Simulation summary

Calculations on an O atom (bonded to 1 In, 1 Ga and 1 Zn; 3.25 Å from the defect) at an O vacancy (charge 0; the missing O was bonded to 1 Ga and 2 Zn; nearest metals Zn at 1.7 Å, Ga at 1.9 Å, Zn at 2.5 Å, Zn at 3.3 Å and Ga at 3.8 Å) in underdense amorphous InGaZnO4 of density 5.53 g/cm³ with DFT-r2SCAN (remark: such values missed their lab check; a learned potential made the glass; it may ionize in a larger cell) yield a NQCC C_Q for ¹⁷O of 3.90 MHz and a η (EFG) of 0.58.